Simulation summary

Compound	Space group	System	Method	Remark	Result
TiNiGe	No. 189	-	DFT (LDA)	-	density of states N(E) averaged over approximately EF ± 0.2 eV 0.687 states/eV per atom
ZrNbGaC	No. 187	-	DFT (PBEsol)	-	density of states N(E) averaged over approximately EF ± 0.2 eV 0.340 states/eV per atom; Voigt–Reuss–Hill shear modulus 98.37 GPa; E_VRH 246.5 GPa; stiffness matrix element C11 289.6 GPa; stiffness matrix element C12 105.2 GPa; stiffness matrix element C13 111.7 GPa
TaIr	No. 62	cell parameters taken from TaCo	hybrid DFT (HSE06)	-	density of states N(E) averaged over approximately EF ± 0.2 eV 0.288 states/eV per atom
Hf2AuAl	No. 139	-	SCAN+rVV10	-	density of states N(E) averaged over approximately EF ± 0.2 eV 0.808 states/eV per atom; mean Fermi velocity ⟨vF⟩ 4.555 10⁵ m/s
Co2Pd2Cu	I4mm	-	HISS	-	density of states N(E) averaged over approximately EF ± 0.2 eV 0.336 states/eV per atom; spin polarization around the Fermi energy -36.52 %; maximum spin magnetic moment on a single atom 2.085 μB
Al2MoC2	No. 187	-	DFT (PBEsol)	-	density of states N(E) averaged over approximately EF ± 0.2 eV 0.432 states/eV per atom
In3Te4	No. 166	+1.6% strain along [1-100], no Poisson relaxation	r2SCAN+D3(BJ)	-	density of states N(E) averaged over approximately EF ± 0.2 eV 0.195 states/eV per atom; ΔE vs. the undeformed cell 1.815 meV/atom; uniaxial stress σ (positive in tension) 1.133 GPa
Mn2CuGaN	No. 123	-	WC	not the ground state	density of states N(E) averaged over approximately EF ± 0.2 eV 0.643 states/eV per atom; spin polarization around the Fermi energy -24.77 %; maximum spin magnetic moment on a single atom 2.970 μB
RhCoZnAl	F-43m	-	vdW-DF3-opt1	-	density of states N(E) averaged over approximately EF ± 0.2 eV 0.447 states/eV per atom; mean Fermi velocity ⟨vF⟩ 4.851 10⁵ m/s; Voigt–Reuss–Hill shear modulus 92.44 GPa; E_VRH 239.6 GPa; stiffness matrix element C11 283.4 GPa; stiffness matrix element C12 151.4 GPa
W4CuAgGa2	Pm	+3% biaxial strain in the (001) plane, other dimensions held	DFT (r2SCAN)	-	density of states N(E) averaged over approximately EF ± 0.2 eV 0.386 states/eV per atom; mean in-plane stress (negative in compression) 11.06 GPa
Nb4LiAlC2	No. 187	cell parameters taken from Nb4ZnAlC2	DFT (PBEsol)	-	density of states N(E) averaged over approximately EF ± 0.2 eV 0.593 states/eV per atom
NbVPt6	No. 123	-	DFT (r2SCAN)	-	density of states N(E) averaged over approximately EF ± 0.2 eV 0.540 states/eV per atom; spin polarization around the Fermi energy 66.88 %; maximum spin magnetic moment on a single atom 2.004 μB
YMnTiSn2	No. 119	-	DFT (LDA)	-	density of states N(E) averaged over approximately EF ± 0.2 eV 0.659 states/eV per atom; spin polarization around the Fermi energy -9.47 %; maximum spin magnetic moment on a single atom 2.301 μB
SnGe	No. 12	-3.6% (010) biaxial strain	DFT (PBEsol)	-	density of states N(E) averaged over approximately EF ± 0.2 eV 0.385 states/eV per atom; ΔE vs. the undeformed cell 33.24 meV/atom; mean in-plane stress (negative in compression) -7.190 GPa
Ca2TcO4	No. 139	-	DFT (r2SCAN)	-	density of states N(E) averaged over approximately EF ± 0.2 eV 0.284 states/eV per atom
TaPt	Pm-3m	-	GAM	-	density of states N(E) averaged over approximately EF ± 0.2 eV 1.392 states/eV per atom; mean Fermi velocity ⟨vF⟩ 3.884 10⁵ m/s